crystal	symmetry	theory	remark	result
Im-3m K (111)/Pmn2_1 Cu3PSe4 (010)	-	r2SCAN+rVV10	this method failed a lab check: work of separation	work of separation 1.30 J/m²
Fm-3m SrCl2 (110)/Pna2_1 BeSiN2 (010)	-	r2SCAN+rVV10	-	work of separation 0.570 J/m²; shortest distance across 2.32 Å; interface dipole -1.36 eV
calcium orthostannate (Ca2SnO4)	Pbam	HSE06 with spin-orbit coupling where it matters, over all directions	-	mean electron effective mass 0.39 m_e
Pm-3m K3OI (100)/Fm-3m CaS (100) heterointerface, lattice match 2	-	r2SCAN+rVV10 with HSE06 band edges	-	valence offset (film less substrate) 0.262 eV; conduction offset (film less substrate) -0.778 eV
CaNi4O8	R-3m	r2SCAN+U	-	formation energy -1.27 eV/atom
P6/mmm Li3N(11-20) on P21/c TaON(111)	-	r2SCAN+rVV10	-	work of separation 2.73 J/m²; shortest distance across 1.92 Å; interface dipole -1.64 eV
R-3m CaCN2 (11-20)/F-43m CdS (110)	-	r2SCAN+rVV10	-	work of separation 0.841 J/m²; shortest distance across 2.34 Å; interface dipole -1.55 eV
Pnma Sb2Se3 (100)/C2/m Gd3BiO3 (100) heterointerface	-	r2SCAN+rVV10 with HSE06 band edges	4f levels left out	valence offset (film less substrate) -1.94 eV; conduction offset (film less substrate) -1.22 eV
P4/mmm PdHg (101)/Pnnm RuSb2 (010)	-	r2SCAN+rVV10	-	shortest distance across 2.71 Å; interface dipole 0.0368 eV
P4/mmm MnPt (110)/Cmcm ZrSi2 (021)	-	r2SCAN+rVV10	-	work of separation 3.36 J/m²; shortest distance across 2.31 Å; contact potential -0.409 eV
P6_3/mmc Ru2B3 (10-10)/I-42d ZnGeAs2 (101) Schottky contact	-	r2SCAN+rVV10 with HSE06 band edges	this method failed a lab check: a barrier's change between two metals on one substrate	electron barrier 0.441 eV; hole barrier 0.580 eV
I4/m Hf5Te4 (100)/F-43m CdS (110)	-	r2SCAN+rVV10	-	shortest distance across 2.61 Å; interface dipole -1.23 eV
Im-3m Na (110)/I4/mcm Mo5Ge3 (110)	-	r2SCAN+rVV10	-	work of separation 1.39 J/m²; shortest distance across 2.85 Å; contact potential -1.97 eV
P-42_1m BaSe3 (001)/P-43m Cu3VS4 (100) heterointerface	-	r2SCAN+rVV10 with HSE06 band edges	-	valence offset (film less substrate) -1.00 eV; conduction offset (film less substrate) -1.15 eV
P6_3/mmc Mg (10-10)/Pca2_1 HfO2 (100) Schottky contact, lattice match 2	-	r2SCAN+rVV10 with HSE06 band edges	this method failed a lab check: a barrier's change between two metals on one substrate	electron barrier 1.17 eV; hole barrier 4.87 eV
P6_3/mmc Ti3SiC2 (0001)/P-3m1 TiSe2 (0001)	-	r2SCAN+rVV10	-	work of separation 2.75 J/m²; shortest distance across 2.45 Å; contact potential -0.689 eV
Immm V3B4 (112)/R-3m Bi2Se3 (0001)	-	r2SCAN+rVV10	this method failed a lab check: work of separation	work of separation 1.10 J/m²
F-43m CdTe(110) on Ia-3 La2O3(110)	-	r2SCAN+rVV10 with HSE06 band edges	-	valence offset (film less substrate) 0.890 eV; conduction offset (film less substrate) -2.73 eV
P3_121 BaZnO2 (10-10)/I-42d CuInSe2 (101)	-	r2SCAN+rVV10	-	work of separation 1.28 J/m²; shortest distance across 2.04 Å; interface dipole -1.99 eV
Fm-3m Au (111)/F-43m AlSb (110), lattice match 3	-	r2SCAN+rVV10	-	shortest distance across 2.50 Å; interface dipole 0.650 eV
Ga (010)/NaF (001) (rock salt structure) stack	-	r2SCAN+rVV10	this method failed a lab check: a work of adhesion's change between two substrates	work of separation 0.220 J/m²; work of adhesion (at most twice the metal's surface energy) 0.218 J/m²; contact angle 147 degrees
Pnma BiCuS2 (001)/Fd-3m Si (100)	-	r2SCAN+rVV10	-	shortest distance across 2.29 Å
P-43n Ag3PO4 (110)/Pm-3m BaSnO3 (110)	-	r2SCAN+rVV10	-	work of separation 1.11 J/m²; shortest distance across 2.18 Å; interface dipole -0.220 eV
Si (110)/Li interface	-	r2SCAN with HSE06 band edges	-	electron barrier 0.294 eV; hole barrier 0.825 eV